Simulation summary

Calculations on MoBr2Cl (space group Fddd) (bands: r2scan) with constrained RPA (on r²SCAN's bands without spin) yield a cRPA Hubbard U for the frontier d bands of 3.0 eV, a Hund's exchange JH of the frontier d bands from constrained RPA of 0.31 eV, a correlation strength U/W of the frontier d bands from constrained RPA of 2.57 and a ratio of the intersite electron-transfer energy cost to the hopping-induced orbital broadening of 2.90. Calculations on TiNi2Be3 (space group Pmn21) with r²SCAN yield a D_calc of 5.42 g/cc and a crystal binding energy relative to isolated atoms of 4.69 eV per atom. With r²SCAN, we obtain for CeFe3Rh12 intermetallic (space group I4/mmm) a net spin moment of 0.78 μB/atom. With r²SCAN, we obtain for BaPb2Bi intermetallic (space group R-3m) a D_calc of 9.04 g/cc, a crystal binding energy relative to isolated atoms of 3.02 eV per atom and a DOS at EF of 0.39 per eV per atom. With r²SCAN+U, we obtain for FeNbO4 (space group P2/c) a formation enthalpy of -2.45 eV per atom. With r²SCAN, we obtain for Ta4Zn3 intermetallic (space group P6/mmm) a formation enthalpy of -0.13 eV per atom. Calculations on calcium rhodium fluoride (CaRhF6) (space group R-3) with r²SCAN yield a cell volume per atom of 14.6 A^3/atom. With r²SCAN+rVV10, we obtain for SiH3I (space group P21/c) a net spin moment of 0.00 μB/atom.